nickel monoaluminide [Pm-3m], H atoms randomly occupying interstitial sites, 11.8 for every 100 atomic sites of the perfect crystal by PBEsol → density 5.90 g/cm³, volume change from the perfect crystal with as many sites (uncertain by 0.5 points or more) 3.7 %
amorphous Si-O-C network in which 9% of the atoms are C and none are H (model stoichiometry Si₄₂C₁₀O₆₄), one Cl2 molecule, at the migration bottleneck of one glass model, inside a ring with 7 Si and 7 O members, centred 2.24 Å from the nearest atom before gas insertion, tightest contact 2.63 Å from guest Cl to host O by r²SCAN+rVV10 (remark: not checked against measurements; the glass is a bond-switching model; for the intact gas, which may also react with the glass) → barrier to permeation (highest point of the easiest path through the glass, relative to the free gas) 1.81 eV, barrier to diffusion (highest point of the easiest path through the glass, relative to the lowest site) 2.47 eV, zero-point correction to the barrier to permeation 0.05 eV
amorphous phase of In-Ga-Zn-O with 4:2:3 cation stoichiometry, In atom (bonded to 6 O; 3.25 Å from the defect) at interstitial H (charge -1; as H on metal; nearest metals Zn at 1.6 Å, In at 1.9 Å, In at 2.4 Å, In at 3.1 Å and In at 3.2 Å) by HSE06 on r²SCAN geometries (remark: such values missed their lab check, which had only other elements; a learned potential made the glass; usually not the lowest form at this charge; includes a lasting rearrangement of the glass) → quadrupole coupling C_Q of ¹¹⁵In -79 MHz
amorphous InGaZnO4 of low density (5.24 g/cm³), O atom (of a hydroxyl; neighbours Zn at 2.11 Å (which has 4 O), In at 2.28 Å (6 O), In at 2.37 Å (6 O); H at 0.975 Å; 0.97 Å from the defect) at interstitial H (charge +1; as a hydroxyl; nearest metals Zn at 2.5 Å, Zn at 2.5 Å, In at 2.8 Å, In at 2.8 Å and Ga at 2.9 Å) by r²SCAN ΔSCF (remark: a learned potential made the glass; includes a lasting rearrangement of the glass; without the cell's charged background, about 0.2 eV higher per unit of positive charge) → core-level O 1s binding-energy shift (relative to its element's mean in the defect-free film) 1.44 eV
Al-doped m-ZrO₂ (P21/c), 6.25 cat% Al, with 1.56% compensating O vacancies, Zr₃₀Al₂O₆₃ SQS supercell, one configuration, matched to the polar phase's (001) plane at 0% biaxial strain, own lowest-energy orientation by r²SCAN+rVV10 → density 5.696 g/cm³, effective polar phonon frequency 350 cm-1
TiN(111), with a full layer of F in the places of the next N by r²SCAN ΔSCF on r²SCAN+rVV10 geometries (remark: its lab check passed, but had no case like this; an idealized termination) → core-level N 1s binding energy (interior line, in the bulk, from the Fermi level, calibrated to one measured line) 397.22 eV
surface fragment Al(Me-amd)(CH₃) on the Al/Ir-terminated (110) face of IrAl, Me-amd: N,N'-dimethylacetamidinate by rev-vdW-DF2 (remark: this method missed its lab check) → formation energy (against Al(s), CH4(g), NH3(g) and H2(g)) 1.78 eV
T-phase (P42/nmc) ZrO₂ (110) film with 2 layers of metal ions and vacuum on both sides, (a, b, c) = (3.6, 3.6, 5.2) Å for indexing, 2:1 F-for-O exchange on both faces, 2 O replaced per face per 26 Å² cell by one-shot HSE06 on r²SCAN+rVV10 orbitals and geometries (remark: not checked against measurements; the film left that phase as it relaxed, and what it became depends on the search; the k-mesh can miss a band edge) → ionisation energy (mean of both faces) 8.67 eV, electron affinity (mean of both faces) 2.76 eV, calculated band gap (counting any surface states) 5.9 eV
bare Pd(111), etch step CCl4(g) → CCl3 (on 2 Pd) + Cl (on 3 Pd), where the CCl3 is held only through its Cl, with no bond from its C to the surface (CCl4 breaking its C-Cl bond), 1.05 nm² cell by r²SCAN+rVV10 (remark: not checked against measurements; a barrierless path may exist; a far lower form of the product probably exists; r2SCAN+rVV10's magnetism here may be an artefact) → reverse barrier 0.44 eV
pristine Ru(0001), reaction MoCp2H2 → C10H11Mo* + H* (by C-H scission; MoCp2H2 = bis(cyclopentadienyl)dihydridomolybdenum), supercell area 1.01 nm², p_gas = 10 Pa by transition-state theory on optB88-vdW//r²SCAN+rVV10 (remark: r2SCAN+rVV10 missed its lab check on sticking probabilities; crowded by its periodic images) → log10 of the reverse rate constant in s⁻¹ (250 °C) 7.9, log10 of the reaction probability per collision (250 °C) 0.0
amorphous indium gallium oxide with an atomic In:Ga ratio of 1:2, O atom (bonded to 2 In and 2 Ga; 2.91 Å from the defect) at an O vacancy holding one H (charge -1; as H on metal; the missing O was bonded to 2 In and 2 Ga; nearest metals Ga at 1.9 Å, Ga at 2.4 Å, In at 2.5 Å, In at 2.6 Å and In at 2.7 Å) by r2SCAN (remark: such values missed their lab check; a learned potential made the glass; metals trap two of the electrons, and in HSE06 such forms are almost never as stable as charge +1) → quadrupole coupling C_Q of ¹⁷O -2.98 MHz, field-gradient asymmetry η 0.21
electron-impact fragmentation of MoBr(CO)₃ gas into the cation Mo(CO)₃⁺ and the atomic anion Br⁻ by PBE0-D3(BJ)//ωB97X-D3(BJ) (remark: not checked against measurements) → thermochemical threshold energy at 0 K 7.87 eV
amorphous phase of In-Ga-Zn-O with 2:1:3 cation stoichiometry, In atom (neighbours O at 2.05, 2.08 and 2.20 Å; nearest metal Zn at 3.00 Å; 1.89 Å from the defect) with the most spin in its sphere at an O vacancy (charge +1; the missing O was bonded to 2 In and 2 Zn; nearest metals In at 1.9 Å, Zn at 2.1 Å, In at 2.4 Å, Zn at 2.5 Å and Zn at 3.5 Å) by LAK on r²SCAN geometries (remark: not checked against measurements; a learned potential made the glass; the isotropic part lacks core polarization; this form is never the stable one in HSE06) → isotropic ¹¹⁵In hyperfine coupling 3119 MHz, principal ¹¹⁵In hyperfine value (smallest in size) 3023 MHz, principal ¹¹⁵In hyperfine value (middle in size) 3024 MHz, principal ¹¹⁵In hyperfine value (largest in size) 3311 MHz
the reaction Rh(CH2CHCH2)(CO)2* + H* → Rh(CO)2* + CH3CHCH2* on Si-terminated MnP-type RhSi(011) (axes b < a < c) by harmonic transition-state theory on optB88-vdW//rev-vdW-DF2 (remark: the same calculation in rev-vdW-DF2 missed its lab check on barriers; only an estimate, as no saddle converged) → log10 of the forward rate constant in s⁻¹ (200 °C, per site at unit coverages) 10.1, log10 of the forward rate constant in s⁻¹ (300 °C, per site at unit coverages) 10.7, log10 of the forward rate constant in s⁻¹ (400 °C, per site at unit coverages) 11.1, log10 of the backward rate constant in s⁻¹ (300 °C, per site at unit coverages) 5.1
α-gallium nitride, Au interstitial (Auᵢ), spin magnetic moments of 0 and 1 μB in charge states +1 and 0, respectively, metastable in charge state +1 by HSE06 (remark: one vibration describes it poorly; such barriers missed their lab check, and real ones can be far lower) → classical capture barrier from the configuration-coordinate curves (electron capture at charge +1) 0.16 eV
Al(CH₃)₃Cl* → Al(CH₃)₃* + Cl* on the Al-terminated θ-CuAl₂(001) surface by harmonic transition-state theory on optB88-vdW//rev-vdW-DF2 (remark: the same calculation in rev-vdW-DF2 missed its lab check on barriers; no saddle, as the path falls straight to the products) → log10 of the forward rate constant in s⁻¹ (200 °C) 7.4, log10 of the forward rate constant in s⁻¹ (300 °C) 7.9, log10 of the forward rate constant in s⁻¹ (400 °C) 8.3, log10 of the backward rate constant in s⁻¹ (300 °C, per site at unit coverages) 6.4
palladium monosilicide [Pnma], Si self-interstitial (Siᵢ) by r2SCAN (remark: not checked against measurements; its lowest form is Si on Pd's site plus Pd interstitial; a lower path may exist) → migration volume (along a) 1.0 Å³, Vineyard attempt frequency (along a) 35 THz, magnitude of the saddle's imaginary frequency (along a) 1.4 THz
α-cristobalite SiO2(101) with 4.9 Si-H per nm², etch step (*O)3SiH + HF(g) + H2O(g) → (*O)3SiF + H2(g) + H2O(g) (HF replacing H, with H2O as the proton's relay), cell area 1.63 nm² by r²SCAN+rVV10 → length of the new Si-F bond in the product 1.58 Å
copper [Fm-3m], brittle cleavage on a (110) plane containing an interstitial hydrogen layer, H areal density 2.77 nm⁻², i.e. 1 per 4 in-plane primitive cells, uncharged cell, interlayer spacing 1.26 Å at the cut by r²SCAN+rVV10 on r²SCAN geometries → change in the relaxed work of separation per H atom (its segregation energy from the crystal to the new surface, negative if it embrittles) -0.68 eV, relative change in the relaxed work of separation (from the pure crystal's) -7.1 %
B2 PdBe [Pm-3m] by LAK (remark: not checked against measurements; the lattice has imaginary phonons at 295 K in one or more functionals) → ballistic conductance per area (across the (001) plane) 0.934 ×10¹⁵ S/m², ballistic conductance per area (across the (110) plane) 0.920 ×10¹⁵ S/m², ballistic conductance per area (across the (111) plane) 0.954 ×10¹⁵ S/m², ballistic conductance per area (mean over all planes) 0.937 ×10¹⁵ S/m²
clean (110)-oriented RuAl surface, surface Ru atom (bonded to H, 6 Al and 4 Ru; 0.1 Å above the adsorbate-free surface's top heavy atom; one of 2 alike) beside reacted BuSH (split into C4H9S (on Ru) and H (on Ru)), adsorbate coverage of 1.00 per nm² by RPBE ΔSCF on r²SCAN+rVV10 geometries (remark: its lab check passed, but had no case like this; other products may be lower) → core-level Ru 3d5/2 binding-energy shift (relative to the substrate's own line) -0.07 eV
a single Ir adatom at an A step (with a square microfacet), with W in every second site of its edge, of Ir(111) by PBEsol (remark: the same calculation in r2SCAN+rVV10 missed its lab check on barriers; the added element's arrangement is assumed) → hopping barrier on the upper terrace 0.586 eV, hopping barrier along the step's foot 1.561 eV, barrier for descending the step by a hop, from its upper edge 0.444 eV, Ehrlich-Schwoebel barrier by a hop (descent saddle less terrace saddle) -1.098 eV, barrier for descending the step by exchange, from its upper edge 0.596 eV, Ehrlich-Schwoebel barrier by exchange (descent saddle less terrace saddle) -0.946 eV
rocksalt magnesium oxide, N at the O position complexed with a Mg vacancy defect (N_O–Vac_Mg), -2 charge state, total spin 1/2, approximate point group C_4v by HSE06 → net spin on all the Mg atoms 0.06 electrons, net spin on all the N atoms 0.85 electrons, net spin on all the O atoms 0.10 electrons
Ge-H oxidation of Ge(OH)₃-H by HO₂⁻(aq), 3 additional explicit water molecules, 1 M etchant, stepwise oxidation by ωB97M-V/SMD//B3LYP-D4 (remark: this method missed its lab check; probably too high, as this functional overestimates saddles with a long O-O bond; ωB97M-V's barriers for Ge and SiGe are far above those from measured etch rates) → Gibbs energy barrier at 25 °C (largest rise from the reactants or any minimum reached first) 94.6 kJ/mol, log10 of the Eyring rate per bond in s⁻¹ (25 °C, 1 mol/L of etchant) -3.8, log10 of the second-order Eyring rate constant per bond in L mol⁻¹ s⁻¹ (25 °C, dilute limit) -3.6